First-principles data

| formula | symmetry | functional | remark | enthalpy of mixing ΔH_mix from the P-3m1 end members NbSe2 and NbS2 [meV atom⁻¹] |
|---|---|---|---|---|
| trigonal ordered NbSe1.75S0.25 | P3m1 | HSE12 | doubtful: it includes the strain energy of another functional's geometry | 0.127 |
| Nb4Se3S5 | Cm | HSE12 | doubtful: it includes the strain energy of another functional's geometry | -1.897 |